Computed values

At the DD-r2SCAN level, an Au substitutional (AuSi) in diamond cubic Si (net spin 2 μB at charge +1 and 1 μB at charge 0) (remark: the spin is unsure; the carrier changes its orbital on the way; from an extrapolated curve; such barriers missed their lab check, and real ones can be far lower) shows a classical hole capture barrier at charge 0 from the configuration coordinate diagram of 0.04 eV. At the r2SCAN + transition-state theory with r2SCAN vibrations level, the Cu vacancy on Al-terminated D513 Cu2Al3(0001) (top atoms shifted to the lowest form found in the cut's own cell) (remark: this method missed its lab check on pure metals' adatoms; its lowest form is Al vacancy plus Al on Cu's site; a lower path may exist; this form of the face wouldn't be stable in equilibrium; an unusually large prefactor, for which the harmonic approximation is untested) shows a common logarithm of the diffusion coefficient of the individual defect in cm²/s at 300 °C of -14.1, a common logarithm of the surface mass-transport product δD (cm³/s) in stoichiometric material at 100 °C of -37.6, a common logarithm of the surface mass-transport product δD (cm³/s) in stoichiometric material at 300 °C of -27.1 and a common logarithm of the surface mass-transport product δD (cm³/s) in stoichiometric material at 400 °C of -24.2. At the DFT-r2SCAN level, S on O's site in alpha-quartz GeO2 (P3121) (charge 0) (remark: such values missed their lab check) shows a Ge 2p XPS binding energy shift from the pristine host (initial-state approximation, one atom 3.1 Å away from the defect center) of 0.04 eV, an initial-state chemical shift of the O 1s binding energy with respect to the defect-free host, averaged over 2 atoms located 3.2 Å from the center of the defect of 0.00 eV, an initial-state O 1s core-level binding energy shift relative to the pristine crystal, averaged over 2 atoms at 3.4 Å from the defect center (lower value of 2 inequivalent site types at that distance) of 0.03 eV, an initial-state ΔE_B(O 1s) w.r.t. perfect crystal (one atom at r = 3.4 Å from defect center, higher-valued of 2 site types at this r) of 0.12 eV, a Ge 2p XPS binding energy shift from the pristine host (initial-state approximation, one atom 3.4 Å away from the defect center) of 0.04 eV and an O 1s XPS binding energy shift from the pristine host (initial-state approximation, one atom 3.5 Å away from the defect center) of 0.07 eV. According to PBEsol ΔSCF on r2SCAN+rVV10 geometries, a C atom (in C8H8O2Ru; bonded to 2 H and 2 C; one of 2 alike) of reacted tricarbonyl(1,3-cyclohexadiene)ruthenium (split into C8H8O2Ru (on Ru) and CO (on Ru)) on Ru(0001) (clean surface) (coverage 0.99 per nm²) (remark: its lab check passed, but had no case like this; other products may be lower; a charge-transfer final state, so the main line may lie higher) has a C 1s BE (vs. E_F, one-point calibration to experiment) of 284.56 eV. At the RPBE on rescaled r2SCAN geometries level, H trapped at a vacancy in Mo (Im-3m) (H next to 5 Mo) shows a binding energy of interstitial hydrogen to the vacancy excluding ZPE (positive for attraction) of 0.96 eV and a trapping energy of interstitial hydrogen at the vacancy (positive if trapping is favourable, including r2SCAN zero-point energy) of 1.09 eV. At the DFT-r2SCAN level, the stack of bottom (110) BCC Mo, 7 monolayers of (0001) HCP Ru and top (110) BCC Mo (listed from the bottom up, matched at 14:15:14 surface cells, strained by up to 1.8%, each crystal's close-packed rows turned from the last one's by 11° then 11°) (remark: an idealized interface) shows a Mo–Ru interlayer distance (Mo underneath) of 2.27 Å and a shortest Mo-Ru nearest-neighbor distance between the lower Mo slab and the Ru of 2.44 Å. According to r2SCAN+rVV10, polar orthorhombic (Pca21) HfO2 with Sr on 3.12% of the cation sites and compensating vacancies on 1.56% of the O sites ((111) film at 0% biaxial strain, one quasi-random Hf31SrO63 cell, uniform polarization reversal through the tetragonal structure) (remark: the tetragonal structure is distorted) has an anion switching displacement relative to the cations (mean) of 0.535 Å and a Z* of an anion averaged over its travel of -1.95 e. According to ωB97X-D3(BJ), gaseous FeF2(CO)4⁺ (sextet, cation of: tetracarbonyldifluoroiron) (remark: a ground state's spin is unsure) has a min. Hirshfeld spin pop., single carbonyl ligand of 0.05 and a max. Hirshfeld spin population per carbonyl ligand of 0.07. According to transition-state theory on rev-vdW-DF2//r2SCAN+rVV10, the reaction WCl5 → WCl5* (between the inhibitors) at a full inhibitor layer of butanethiol (bound by BuSH → C4H9* + S* + ½ H2; 2.7 per nm²) on bare W(110) slab (1.48 nm² cell, gas at 10 Pa) (remark: not checked against measurements; from a constrained structure, not a true saddle; the adsorbed precursor is ionized, so this holds only at about one per cell; the inhibitors move aside, over an unknown barrier; the product can fall back, so it assumes a further step that takes 1 s; the top may be a constrained point on the way into the layer; with estimated vibrations) has a log10(r_net / s⁻¹) per site at 250 °C, competing reactions neglected of 4.1, a log10(r_net / s⁻¹) per site at 400 °C, competing reactions neglected of 2.0 and a log10(r_net / s⁻¹) per site at 550 °C, competing reactions neglected of -0.8. At the RPBE level, the Al vacancy on Al/Zr-terminated CrB-type ZrAl(111) (ideal cut, lowest-energy termination) (remark: the same calculation in r2SCAN missed its lab check on pure metals' adatoms; uses lower magnetic states in which it wasn't relaxed; the path runs obliquely to this direction) shows a migration barrier along [10-1] of 1.58 eV, an activation energy Q for [10-1] diffusion, formation plus migration, at exact stoichiometry and 300 °C of 2.30 eV, an E_m (⊥ [10-1]) of 1.58 eV and an activation energy for diffusion perpendicular to [10-1] (formation + migration), stoichiometric crystal at 300 °C of 2.30 eV. At the r2SCAN+rVV10 level, S adsorbed on clean Cu(110), coverage 2.8 nm⁻² (0.72 nm² cell) shows a broken backbonds per supercell of 0.0. At the rev-vdW-DF2//r2SCAN+rVV10 level, the etch step (*O)2SiF2 + CF4(g) → (*O)SiF3 + *OCF3 (CF4 breaking the Si-O back bond) on a-SiO2 surface at a coverage of 4.1 F nm⁻² (at the Si that starts bonded to F at 1.56, F at 1.58, O at 1.60 and O at 1.61 Å, whose 1.61 Å bond breaks, 1.45 nm² cell) (remark: not checked against measurements; one patch of a glass that a learned potential made; one site of one small amorphous model; the surface is metastable, as it has a lower form) shows an adsorption energy ΔE_ads of the unreacted species (more negative = more strongly bound) of -0.25 eV and a reaction energy ΔE_r (product relative to isolated reactants) of 0.16 eV.